{"formula": "hexagonal Ti6Ga2P", "sg": "P-62m, #189", "xc": "r2SCAN meta-GGA", "DOS near EF (about ±0.4 eV) [states/eV per atom]": 0.859}
{"formula": "tetragonal TiCoNi6", "sg": "P4/mmm, #123", "case": "Cu substitutional on Ni (site 2 of 2), 1 in 24", "xc": "vdW-DF-C09", "DOS near EF (about ±0.4 eV) [states/eV per atom]": 1.121, "spin polarization near the Fermi level [%]": -54.05, "total spin magnetic moment of the cell [Bohr magnetons]": 13.08, "largest single-site spin moment (m_max) [Bohr magnetons]": 1.711}
{"formula": "Hf2Al2Si2C5", "sg": "R3m", "case": "neutral Al-on-Hf antisite (6-fold site), 44-atom cell", "xc": "DFT-LDA", "DOS near EF (about ±0.4 eV) [states/eV per atom]": 0.141}
{"formula": "Ta3Nb2Au", "sg": "P4/mmm", "case": "neutral Nb-on-Au antisite, 24-atom cell", "xc": "mTASK", "DOS near EF (about ±0.4 eV) [states/eV per atom]": 0.802}
{"formula": "tetragonal La2Pd2In", "sg": "P4/mbm, #127", "case": "neutral La-on-Pd antisite defect, 30-atom cell", "xc": "r2SCAN meta-GGA", "DOS near EF (about ±0.4 eV) [states/eV per atom]": 0.674}
{"formula": "D022 NbAl3", "sg": "I4/mmm, #139", "xc": "rMS-RPBEl", "DOS near EF (about ±0.4 eV) [states/eV per atom]": 0.170}
{"formula": "hexagonal Ta2Nb2VN5", "sg": "P-6m2, #187", "xc": "DFT (PBEsol)", "DOS near EF (about ±0.4 eV) [states/eV per atom]": 0.152}
{"formula": "tetragonal YNb2Al4", "sg": "I4/mmm, #139", "xc": "DFT-LDA", "DOS near EF (about ±0.4 eV) [states/eV per atom]": 0.621}
{"formula": "monoclinic Sc8Se3S4", "sg": "C2/m, #12", "xc": "DFT-LDA", "DOS near EF (about ±0.4 eV) [states/eV per atom]": 0.550}
{"formula": "rhombohedral BaRhCu2", "sg": "R3m, #160", "case": "Sr substitutional on Ba, 1 in 8", "xc": "vdW-DF3-opt2", "DOS near EF (about ±0.4 eV) [states/eV per atom]": 0.579}
{"formula": "cubic MnFe2Al", "sg": "F-43m, #216", "case": "neutral Al-site vacancy, 32-atom cell", "xc": "r2SCAN meta-GGA", "DOS near EF (about ±0.4 eV) [states/eV per atom]": 0.899, "spin polarization near the Fermi level [%]": -0.27}
{"formula": "rhombohedral La3PbC", "sg": "R-3m, #166", "xc": "r2SCAN+SOC", "DOS near EF (about ±0.4 eV) [states/eV per atom]": 0.515}
{"formula": "ZrAgZn2", "sg": "Fm-3m", "case": "Al substituting for Zn, 1 in 16", "xc": "HSE06 hybrid DFT", "DOS near EF (about ±0.4 eV) [states/eV per atom]": 0.362}
{"formula": "orthorhombic LaTi7Ni4", "sg": "Imm2, #44", "case": "far pair", "xc": "DFT (PBEsol)", "DOS near EF (about ±0.4 eV) [states/eV per atom]": 1.468, "pair interaction energy (negative = attractive) [eV]": -0.260}
{"formula": "triclinic Sn2Ge5", "sg": "P1, #1", "case": "neutral Sn-site vacancy (site 2 of 4), 28-atom cell", "xc": "DFT (PBEsol)", "DOS near EF (about ±0.4 eV) [states/eV per atom]": 0.297}
{"formula": "rhombohedral Pt6Al5In3Si", "sg": "R3, #146", "xc": "HSE06 hybrid DFT", "DOS near EF (about ±0.4 eV) [states/eV per atom]": 0.157, "mixing energy relative to Pt6In8Si and Pt6Al8Si in the R-3 structure [meV/atom]": 54.43}